chalcopyrite CuAlTe2 by WC => theoretical smallest direct gap 1.116 eV [experimental value: band gap = 2.06 eV]
Ag4 Co1 Fe1 Pd6 (space group I4/mmm) by hybrid DFT (HSE06) (remark: not the ground state) => theoretical VBM–CBM gap 0.00 eV